Computed values

Within r²SCAN, ScPd2Ga2 (space group P-3m1, #164) is found to have a phonon-limited resistivity at 300 K of 13.8 μΩ cm.

TiAl3-type Pd3In (space group I4/mmm) was studied in r²SCAN, where its phonon-limited resistivity at 300 K equals 4.4 μΩ cm.

Y3PdAl5 (space group P-62m) was studied in r²SCAN, where its phonon-limited resistivity at 300 K equals 23.6 μΩ cm.

Within r²SCAN, MoRh2Al (space group P4/mmm, #123) (remark: doubtful) is found to have a phonon-limited resistivity at 300 K of 9.4 μΩ cm.

ZrNiSi2 (space group P4/nmm, #129) was studied in r²SCAN, where its phonon-limited resistivity at 300 K equals 25.5 μΩ cm.

Within r²SCAN, AgAlTe2 (space group R-3m, #166) is found to have a phonon-limited resistivity at 300 K of 148.0 μΩ cm.

Within PBEsol, V5Zn (space group Cmmm) is found to have a phonon-limited resistivity at 300 K of 46.1 μΩ cm.

Within PBEsol, LaTiAs2 (space group R-3m, #166) is found to have a phonon-limited resistivity at 300 K of 33.8 μΩ cm.

TiRu4 (space group I4/m, #87) was studied in r²SCAN, where its phonon-limited resistivity at 300 K equals 42.4 μΩ cm.

Within r²SCAN, TiNiP (space group P63/mmc, #194) is found to have a phonon-limited resistivity at 300 K of 60.3 μΩ cm.

ZrTiBSe (space group P-6m2, #187) (in the ZrTiCSe lattice) was studied in PBEsol, where its phonon-limited resistivity at 300 K equals 30.0 μΩ cm.

Nb4Mo (space group I4/m, #87) was studied in r²SCAN, where its phonon-limited resistivity at 300 K equals 17.5 μΩ cm.